First-principles data

We ran LDA on rocksalt BiSc (001) (Fm3̄m, #225) (8.9 Å film) and found that its computed VBM–CBM gap is 0.00 eV.

We ran PBE0@PBE on HfSSe (Cm, #8) and found that its computed VBM–CBM gap is 1.94 eV.

We ran HSE06@PBE on Ga₃NO₃ (0001) (P6₃/m, #176) (6.2 Å film) and found that its computed VBM–CBM gap is 3.01 eV.

When a 2D sheet of GeSSeSn is calculated with PBEsol, the computed VBM–CBM gap is 1.03 eV.

We ran HSE06 on BrClCuLi (112̄0) (P3m1, #156) (9.7 Å film) and found that its computed VBM–CBM gap is 3.89 eV.

We ran HSEsol on A-type O₃Y₂ (0001) (P3̄m1, #164) (11.6 Å film) and found that its computed VBM–CBM gap is 5.57 eV. When bulk O3Y2 (Ia-3) is measured, the band gap is 5.6 eV (approximate).

We ran PBE on a sheet of B4C2SeS and found that its computed VBM–CBM gap is 0.90 eV.

We ran PBE on O₄SiSn (110) (I4₁/amd, #141) (11.6 Å film) and found that its computed VBM–CBM gap is 1.76 eV.

When a 2D sheet of GaInSe₂ (P3m1, #156) (1 layer) is calculated with r²SCAN+D4, the computed VBM–CBM gap is 2.02 eV.

When Pb2ZrSnO6 (Pmm2) is calculated with HSE06@PBE, the computed VBM–CBM gap is 3.41 eV.

When Li2AlInSe4 (I-4) is calculated with PBEsol, the computed VBM–CBM gap is 2.16 eV.

When zincblende CdSe (110) (F4̄3m, #216) (8.8 Å film) is calculated with PBE, the computed VBM–CBM gap is 1.35 eV. As measured, bulk CdSe (sphalerite, F-43m) has a band gap of 1.7 eV (300 K, direct).

When K₄P₂Zn (R3̄m, #166) is calculated with HSE06, the computed VBM–CBM gap is 1.58 eV.

When B1 BrLi is calculated with HSE06@PBE, the computed VBM–CBM gap is 6.29 eV. In the lab, it shows a band gap of 7.95 eV (NaCl structure).

When O₆Pb₂TiZr (I4/m, #87) is calculated with r2SCAN, the computed VBM–CBM gap is 2.47 eV.

When CdHgSTe (112̄0) (P3m1, #156) (4.4 Å film) is calculated with r2SCAN, the computed VBM–CBM gap is 2.14 eV.